Calculated properties

- reaction Ru(EtCp)(dmpd)* + O* → Ru(EtCp)* + CH3C(CH2)CHC(CH3)CH2O* on Ru(0001) precovered with 7.5 O per nm², 1.59 nm² cell, dmpd: 2,4-dimethylpentadienyl: harmonic transition-state theory on rev-vdW-DF2 (remark: this method missed its lab check on clean surfaces' barriers; the barrier may be too low, as DFT didn't follow the whole path; the path may rise further; only an estimate, as no saddle converged; may be too fast, as any rise to the separated fragments isn't counted) log10 of the forward rate constant in s⁻¹ (200 °C, per site at unit coverages) -17.9, log10 of the forward rate constant in s⁻¹ (300 °C, per site at unit coverages) -12.2, log10 of the forward rate constant in s⁻¹ (400 °C, per site at unit coverages) -8.2
- H3PO4-assisted Si-N hydrolysis step in aqueous etching of SiCN (modeled by the Si(NH2)3-NHSi(CH3)3 cluster), explicit solvation by 3 further H2O, 1 mol dm⁻³ etchant, by an associative mechanism: PBE0-D3(BJ)/SMD//B3LYP-D4 (remark: this method missed its lab check) Gibbs energy of the first transition state relative to the separated reactants (Si-O forms, 25 °C) -3.7 kJ/mol, Gibbs energy of the second transition state relative to the separated reactants (2 H transfers, 25 °C) -18.2 kJ/mol, Gibbs energy of the second intermediate relative to the separated reactants (adduct, 25 °C) -61.9 kJ/mol
- amorphous In-Ga oxide (In:Ga = 2:1), O atom (bonded to 4 In; 3.87 Å from the defect) at interstitial H (charge +1; as a hydroxyl; nearest metals In at 2.5 Å, In at 2.6 Å, In at 2.8 Å, Ga at 2.8 Å and In at 3.1 Å): HSE06 on r²SCAN geometries (remark: such values missed their lab check; a learned potential made the glass) quadrupole coupling C_Q of ¹⁷O -2.89 MHz
- hydroxylated (-111) surface of monoclinic HfO2 with 2.3 terminal and 2.3 bridging OH groups per nm², C atom (in C4H12N2Zr; bonded to 3 H and N; one of 4 alike) of the adsorbed product of the step O-H* + O-Zr(NMe2)3* → (O)2Zr(NMe2)2* + HNMe2 (earlier: Zr(NMe2)4 binds at O-H and loses NMe2 as HNMe2), adsorbed at a surface density of 0.76 × 10¹⁴ per cm²: PBEsol ΔSCF on r²SCAN+rVV10 geometries (remark: not checked against measurements; the product may have lower forms) core-level C 1s binding-energy shift (relative to C bonded to 3 H and N in gaseous Zr(NMe2)4, a mean over 8 such atoms) -0.41 eV
- entrance-channel complex of the gas-phase Sn(CH3)3(OH) + H2O → Sn(CH3)2(OH)2 + CH4 protolysis, singlet state: ωB97M-V//ωB97X-D3(BJ) (remark: not checked against measurements) enthalpy at 298 K relative to the separated reactants -30.0 kJ/mol
- a free-standing (110) film of 4 cation layers cut from α-PbO2-type (Pbcn) GeO2, indexed on a 4.3 × 5.3 × 4.8 Å cell, with 2 HF taken up on each face per 33 Å² cell: r²SCAN+rVV10 (remark: not checked against measurements; sensitive to the arrangement of H; the k-mesh can miss a band edge) ionisation energy (mean of both faces) 8.75 eV, electron affinity (mean of both faces) 5.39 eV, calculated band gap (counting any surface states) 3.36 eV
- alpha-gallium nitride, boron–nitrogen defect pair (B_Ga–N_i), charge +3, Cs symmetry, local vibrational mode: the 8th highest of 13, mostly of atoms other than the defect's N and B, in a phonon gap: r²SCAN (remark: its lab check passed, but had no case like this) isotope shift of the harmonic wavenumber (¹⁰B in place of ¹¹B at the defect's B) 1.2 cm-1, isotope shift of the harmonic wavenumber (¹⁵N in place of ¹⁴N at an N 1.46 Å from the defect's B) -9.3 cm-1
- amorphous multicomponent oxide with In, Ga and Zn cations in a mole ratio of 3:1:2, O atom (of those within 4 Å) whose 1s level changes most at an O vacancy (charge 0): r²SCAN with a full core hole (remark: such values missed their lab check; a learned potential made the glass; some sites may ionize in a larger cell; some sites include a lasting rearrangement of the glass) shift of the centroid of the O K-edge absorption (relative to the same atom without the defect, mean over 24 sites) -0.04 eV, shift of the centroid of the O K-edge absorption (relative to the same atom without the defect, lowest of 24 sites) -0.43 eV, shift of the centroid of the O K-edge absorption (relative to the same atom without the defect, highest of 24 sites) 0.33 eV, scatter (1σ) of the shift of the centroid of the O K-edge absorption (over 24 sites) 0.21 eV, shift of the centroid of the O K-edge absorption (relative to the same atom without the defect, mean over the 5 sites where it's bonded to 3 In and 1 Zn) 0.06 eV, shift of the centroid of the O K-edge absorption (relative to the same atom without the defect, mean over the 5 sites where it's bonded to 1 In, 1 Ga and 2 Zn) -0.09 eV
- hydroxylated anatase TiO2(001) surface (4.7 terminal OH/nm²), Ti atom (in ClHOTi; bonded to O and Cl, and to 2 O of the surface) of the adsorbed product of the step (O)2TiCl2* + H2O → (O)2TiCl(OH)* + HCl (earlier: TiCl4 binds at O-H and loses Cl as HCl, then the grafted group loses Cl as HCl to another O-H), adsorbed at a surface density of 0.78 × 10¹⁴ per cm²: PBEsol ΔSCF on r²SCAN+rVV10 geometries (remark: its lab check passed, but had no case like this; the real surface's full reconstruction is left out; the product may have lower forms; less sure for a transition metal in a compound) core-level Ti 2p3/2 binding-energy shift (relative to the substrate's own line) -0.39 eV
- gaseous Hacac, name: acetylacetone (enol): G0W0@ωB97X-D3(BJ)//ωB97X-D3(BJ) (remark: not checked against measurements) binding energy of occupied level 15 (counted from the highest, with levels of like energy grouped) 23.0 eV, binding energy of occupied level 16 (counted from the highest, with levels of like energy grouped) 24.2 eV, binding energy of occupied level 17 (counted from the highest, with levels of like energy grouped) 25.2 eV, binding energy of occupied level 18 (counted from the highest, with levels of like energy grouped) 31.6 eV, binding energy of occupied level 19 (counted from the highest, with levels of like energy grouped) 33.0 eV
- 4H-silicon carbide, niobium-on-silicon substitution (Nb_Si), 4H polytype, charge 0, spin 1/2, on the quasi-cubic site of Si, about C1 symmetry, nucleus: Si with 4 C at 1.86 to 1.89 Å, 3.21 Å from the atom with the most spin: HSE (remark: not fully relaxed; the isotropic part lacks core polarization) isotropic ²⁹Si hyperfine coupling a -52.6 MHz, axial ²⁹Si hyperfine coupling b (A∥ = a + 2b) -2.38 MHz
- amorphous gallium-zinc oxide (5:1 Ga:Zn), O atom (bonded to 3 Ga; 2.53 Å from the defect) at an O vacancy with one H 2.9 Å away (charge -1; as H on metal; the missing O was bonded to 3 Ga; the metals nearest to the vacant site are Ga at 1.5 Å, Ga at 1.6 Å, Ga at 2.1 Å, Ga at 3.1 Å and Ga at 3.5 Å): r²SCAN (remark: such values missed their lab check; a learned potential made the glass; metals trap two of the electrons) quadrupole coupling C_Q of ¹⁷O 5.06 MHz, field-gradient asymmetry η 0.63
- wurtzite aluminum nitride (P6_3mc), magnesium–yttrium defect pair (Mg_Al–Y_Al), charge 0, spin 1/2, about Cs symmetry, nucleus: N with 3 Al at 1.84 to 1.86 Å and 1 Mg at 1.98 Å, 3.09 Å from the atom with the most spin, mean of 2 alike: HSE isotropic ¹⁴N hyperfine coupling a 1.24 MHz, axial ¹⁴N hyperfine coupling b (A∥ = a + 2b) 1.69 MHz, quadrupole coupling eQVzz/h of ¹⁴N -0.54 MHz, field-gradient asymmetry η 0.30, net spin on the atom (in its Voronoi cell) 0.029 electrons, net s spin on the atom (in its PAW sphere) 0.001 electrons
- reaction in water in which H2O2, acting with HCl, oxidizes the Ge–Si bond of Ge(SiH3)2(OH)-SiH3 (a molecular model of SiGe), stepwise oxidation mechanism, with 3 additional explicit waters, etchant as a preformed complex at 1 M: ωB97M-V/C-PCM//B3LYP-D4 (remark: this method missed its lab check) Gibbs energy of the reactant complex relative to the separated reactants (25 °C) 9.3 kJ/mol, Gibbs energy of the first transition state relative to the separated reactants (Si-O forms and H transfer, 25 °C) 77.3 kJ/mol, Gibbs energy of the first intermediate relative to the separated reactants (with the bond whole, 25 °C) 54.6 kJ/mol, Gibbs energy of the second transition state relative to the separated reactants (Ge-Si breaks, 25 °C) 80.7 kJ/mol, Gibbs energy of the second intermediate relative to the separated reactants (with the bond broken and nothing in its place, 25 °C) 41.5 kJ/mol, Gibbs energy of the third transition state relative to the separated reactants (Ge-O forms, O-O breaks and 2 H transfers, 25 °C) 79.8 kJ/mol
- an extra Ag atom in silicon-rich hydrogenated amorphous silicon nitride (SiN:H) with 13% H, mean over cells' lowest sites: DD-PBE0 on r²SCAN geometries (remark: not checked against measurements; the glass is a bond-switching model) transition level above valence band (+1/-1) 2.00 eV
- rhombohedral LaAlO3 (R-3c), interstitial Ga, in the lowest form on its migration path: GGA-PBEsol (remark: rough, as the host's stress is far from linear; a rival form or path lies close; not checked against measurements) lowest principal value of the elastic dipole (positive if it expands the crystal) (charge +3, Fermi level at the valence band top) 17.6 eV, middle principal value of the elastic dipole (positive if it expands the crystal) (charge +3, Fermi level at the valence band top) 20.9 eV, highest principal value of the elastic dipole (positive if it expands the crystal) (charge +3, Fermi level at the valence band top) 39.5 eV
- In vacancy in the interfacial region of pseudomorphic In0.5Ga0.5As on InP(001), distance from interface 1 into In0.5Ga0.5As = 5.1 Å, 4 bonds to As: TASK (remark: one site in one model; the defect moves or rebonds away from this site; not converged with the cell's size; the same calculation in HSE06 missed its lab check) transition level above valence band of In0.5Ga0.5As (+1/-2) 0.30 eV
- c-boron arsenide, Co_i diffusion, path: the lowest for long-range travel, charge +1: r²SCAN (remark: not checked against measurements) migration barrier 1.92 eV, migration volume (positive if pressure raises the barrier) 3.9 Å³, slope of the migration barrier with tensile biaxial strain in the (001) plane (minimum over orientations) -63 meV/%, slope of the migration barrier with tensile biaxial strain in the (001) plane (maximum over orientations) -47 meV/%, slope of the migration barrier with tensile strain under uniaxial stress along [110] (minimum over orientations) -71 meV/%, slope of the migration barrier with tensile strain under uniaxial stress along [110] (maximum over orientations) 24 meV/%
- dried amorphous SiO2, with strained, exposed Si and 1.4 free OH per nm², C atom (bonded to 3 H and C; one of 6 alike) of intact adsorbed SiH2(NHtBu)2, coverage 0.69 per nm²: r²SCAN ΔSCF on r²SCAN+rVV10 geometries (remark: not checked against measurements; one small patch, and a learned potential made the glass; the surface is metastable, as it has a lower form) core-level C 1s binding-energy shift (relative to C bonded to 3 H and C in gaseous SiH2(NHtBu)2) 0.67 eV, initial-state part of the C 1s shift (relative to C bonded to 3 H and C in gaseous SiH2(NHtBu)2) 1.39 eV, final-state (screening) part of the C 1s shift (relative to C bonded to 3 H and C in gaseous SiH2(NHtBu)2) -0.72 eV
- wurtzite ZnO(10-10), hydroxylated with 3.0 nm⁻² terminal OH, 3.0 nm⁻² bridging OH and 3.0 nm⁻² H2O, reaction O-H* + SiH3(NiPr2) → O-SiH3* + HNiPr2 (first ligand exchange), surface cell area 1.34 nm²: r²SCAN+rVV10 zero-point correction to the adsorption energy before reaction 0.01 eV, zero-point correction to the reaction energy (from the separated reactants to the separated products) 0.05 eV
- Si3H8/Si-terminated NbSi2(10-12) with an I precoverage of 5.2 nm⁻², 1.53 nm² surface supercell: optB88-vdW//rev-vdW-DF2 (remark: the same calculation in rev-vdW-DF2 missed its lab check on clean surfaces; an adsorbed state may be short-lived) adsorption energy (negative if bound) -0.69 eV
- reconstructed clean β-Si3N4(0001) surface after adsorption of 12.0 H/nm², removal of one surface atom as NH3(g), surface unit cell of 1.50 nm²: RPBE//r²SCAN+rVV10 (remark: not checked against measurements; a rebuilt layer, which a real surface needn't reach; an upper bound) removal energy (at the easiest site found, with any ligands taken from the surface) 4.15 eV
- parallel-stacked MgBr2 (top)/GaSe (bottom) bilayer in the AbbA CaB configuration, anion positions in capital letters, lowest plane first, strained to remove the lattice mismatch: r²SCAN+rVV10 (remark: not checked against measurements) energy relative to AbbA BcA stacking 1.32 meV per unit cell, interlayer spacing between the facing atomic planes 3.331 Å, electrostatic potential step (vacuum above minus below) 108.8 mV, interlayer shear mode of rigid layers 13.3 cm-1, interlayer breathing mode of rigid layers 27.1 cm-1, electron transfer from the lower layer to the upper -2.72 ×10¹² cm⁻²
- RhAl (CsCl prototype), Σ3 (112)[1-10] symmetric tilt grain boundary, Zn on Al site, one impurity atom per 0.87 nm²: GGA-PBEsol (remark: not checked against measurements) Rice-Wang change in the work of separation per solute atom (negative if embrittling) (solute at its most stable site on either fracture surface) 0.00 eV
- molybdenum disilicide (MoSi2) (I4/mmm), rhenium impurity atoms dissolved, Δμi ≤ 0 and vacancy E_f ≥ 0 as the only bounds on the rich limits, no limits from other compounds: optB86b-vdW on r²SCAN geometries (remark: not checked against measurements; may not be converged with the cell's size; this route is in doubt) equilibrium activation energy of diffusion as an interstitial, from its most stable site (Mo-rich) 8.11 eV, equilibrium activation energy of diffusion as an interstitial, from its most stable site (Si-rich) 9.49 eV
- P42/nmc tetragonal HfO2 containing 6.25% scandium and 3.12% molybdenum on the metal sites, zero stress, one Hf29Sc2MoO64 special quasirandom structure (SQS): r²SCAN (remark: not checked against measurements; the tetragonal cell has distorted in this method) calculated band gap (counting any defect levels) 2.56 eV
- aqueous complexation reaction [VO(H2O)5]2+ + NH2OH = [VO(NH2OH)(H2O)4]2+ + H2O, ligand, in any protonation state: hydroxylamine: r²SCAN-D4/SMD//B3LYP-D4 with 12 explicit outer waters (remark: the same calculation in ωB97M-V/SMD missed its lab check; the method's mean absolute error on like measurements is 2.9 log units; a structure keeps a stray imaginary mode) log10 of the binding constant at 25 °C 4.4
- abstraction B(CH3)3(g) + O(g) → B(CH2)(CH3)2(g) + OH(g): r²SCAN-D4//ωB97X-D3(BJ) reaction enthalpy at 298 K -48.8 kJ/mol
- clean hexagonal La2O3(0001), band of the rock of CH3 bonded to N (mixed with the N-C stretch of CH3 bonded to N; the highest in wavenumber of 4 such; one mode per cell) at the reacting site after the step SiMe3(NMe2) → SiMe3* + NMe2*, 1.2 nm² supercell: GGA-PBEsol (remark: not checked against measurements; the product may have lower forms) infrared intensity (per cell, field normal to the surface) 2.6 km/mol
- 2×1-reconstructed Si(001) with all other surface sites terminated by H, reaction Ga(CH3)2* + H* → GaCH3* + CH4(g) (elimination from an adsorbed fragment; the group's CH3 leaves with the other site's H) at the two atoms of one dimer (Ge-Ga(CH3)2 and Ge-H), 2.36 nm² surface cell: RPBE//r²SCAN+rVV10 (remark: not checked against measurements) reaction energy (to the separated products) 0.25 eV, reaction energy (to the adsorbed products, before desorption) 0.37 eV, desorption energy of the gaseous product -0.12 eV
- aqueous cleavage of the Si-O bond of SiH-O at a corner of the cage Si4O6, whose other corners bear H (a cluster model of hydrogen silsesquioxane) by water (helped by H3PO4), explicit solvation by 3 further H2O, 1 mol dm⁻³ etchant, by an associative mechanism: r²SCAN-D4/SMD//B3LYP-D4 (remark: this method missed its lab check) Gibbs energy of the second intermediate relative to the separated reactants (adduct, 25 °C) 32.5 kJ/mol
- decomposition of CO* into C* and O* over Rh(211) with a pre-existing adlayer of 9.4 CO/nm², 1.07 nm² surface supercell: rev-vdW-DF2 (remark: not checked against measurements) reaction energy (each species adsorbed separately) 1.00 eV